We ran r2SCAN meta-GGA on Ca₂Pt₇InP₃ (I4̄m2) and found that its imaginary part of the interband dielectric function at 0.5 eV is 36, its imaginary part of the interband dielectric function at 0.75 eV is 31, its imaginary part of the interband dielectric function at 1 eV is 34, its imaginary part of the interband dielectric function at 1.25 eV is 36, its imaginary part of the interband dielectric function at 1.5 eV is 35 and its imaginary part of the interband dielectric function at 2 eV is 21. We ran r2SCAN meta-GGA on Mo6ZnSi (Pm-3) and found that its imaginary part of the interband dielectric function at 0.5 eV is 80, its imaginary part of the interband dielectric function at 0.75 eV is 65, its imaginary part of the interband dielectric function at 1 eV is 52, its imaginary part of the interband dielectric function at 1.25 eV is 45, its imaginary part of the interband dielectric function at 1.5 eV is 40 and its imaginary part of the interband dielectric function at 2 eV is 32. We ran r2SCAN meta-GGA on ZrCo₅B₂ (Immm) and found that its imaginary part of the interband dielectric function at 0.5 eV is 92, its imaginary part of the interband dielectric function at 0.75 eV is 70, its imaginary part of the interband dielectric function at 1 eV is 51, its imaginary part of the interband dielectric function at 1.25 eV is 35, its imaginary part of the interband dielectric function at 1.5 eV is 27 and its imaginary part of the interband dielectric function at 2 eV is 25. We ran r2SCAN meta-GGA on Ni4SiB (Pnma) and found that its imaginary part of the interband dielectric function at 0.5 eV is 48, its imaginary part of the interband dielectric function at 0.75 eV is 33, its imaginary part of the interband dielectric function at 1 eV is 24, its imaginary part of the interband dielectric function at 1.25 eV is 20, its imaginary part of the interband dielectric function at 1.5 eV is 21 and its imaginary part of the interband dielectric function at 2 eV is 18.